r2SCAN+D3(BJ) predicts that substitutional chlorine on the tellurium site (site 2 of 3) in Sb2TeSe [P3m1, no. 156] (1/9 substitution) (remark: doubtful: it includes the strain energy of another functional's geometry) has a substitutional energy of -0.16 eV. r2SCAN predicts that substitutional cadmium on the tin site in Au2In3Sn intermetallic [R3m, no. 160] (1/4 substitution) (remark: doubtful) has a substitutional energy of -0.25 eV. r2SCAN predicts that substitutional palladium on the gold site in AuIn2 intermetallic [Fm-3m, no. 225] (1/8 substitution) (remark: doubtful) has a substitutional energy of -0.51 eV. PBEsol+D3(BJ) predicts that substitutional silicon on the gallium site in gallium aluminum phosphide (Ga2Al3P5) [Cm, no. 8] (1/6 substitution) (remark: doubtful: it includes the strain energy of another functional's geometry) has a substitutional energy of 1.08 eV. r2SCAN gives substitutional fluorine on the oxygen site (next to 4 Mg and 2 Zn) in magnesium zinc oxide (Mg5ZnO6) [C2/m, no. 12] (1/12 substitution) a substitutional energy of 2.07 eV. PET-MAD-S 1.6 (machine-learned potential) predicts that Mo substituting for Ta in TiTaAl2 [Cmmm] (1 in 9) has a substitutional energy of 0.17 eV. PET-OMAD-S (machine-learned potential) predicts that substitutional antimony on the germanium site in GeSi4C [P3m1, no. 156] (1/4 substitution) has a substitutional energy of 0.70 eV. r2SCAN gives substitutional lutetium on the yttrium site in yttrium germanide (YGe3) [C2/c, no. 15] (1/8 substitution) a substitutional energy of 0.32 eV. PBEsol predicts that substitutional sulfur on the chlorine site in hexagonal lanthanum trichloride (1/18 substitution) (remark: doubtful: it includes the strain energy of another functional's geometry) has a substitutional energy of 2.86 eV. PBE gives Ca substituting for Na (11-fold site) in hexagonal Na3Sb [P63/mmc] (1 in 18) a substitutional energy of 0.03 eV. PBEsol predicts that substitutional silicon on the nitrogen site in Ga4P3N [P-43m, no. 215] (1/4 substitution) (remark: doubtful: it includes the strain energy of another functional's geometry) has a substitutional energy of 0.58 eV. PBE predicts that substitutional germanium on the silicon site in wurtzite-derived zinc silicon nitride (1/8 substitution) (remark: doubtful) has a substitutional energy of 2.47 eV. SevenNet-l3i5 (machine-learned potential) gives substitutional gallium in fcc palladium (1/27 substitution) a substitutional energy of -2.07 eV. PET-OMat-S (machine-learned potential) gives substitutional titanium on the zirconium site in Nb2ZrCN2 [C2/m, no. 12] (1/5 substitution) a substitutional energy of 0.17 eV. PBEsol predicts that substitutional bismuth on the niobium site (next to 2 C and 4 N) in Nb2Hf2CN3 [Pm, no. 6] (1/8 substitution) has a substitutional energy of 6.61 eV. WC gives I substituting for S (next to 2 Cd and 4 Mg) in MgCdS2 [P4/mmm] (1 in 16) (remark: doubtful: it includes the strain energy of another functional's geometry) a substitutional energy of 1.31 eV.